DFT results

compound & symmetry & case & functional & result & observed \\
\hline
La2Hf2O5Se2 & I4/mmm & (101) surface, 4.0 Å film & HISS+SOC & calculated smallest direct gap 3.623 eV & - \\
cesium hydride (CsH) & P$\bar{6}$m2 & - & GGA-PBEsol & calculated widest gap near the Fermi level 2.458 eV; calculated gap between filled and empty levels 2.458 eV & CsH (Fm-3m): band gap = 4.4 eV (at zero pressure) \\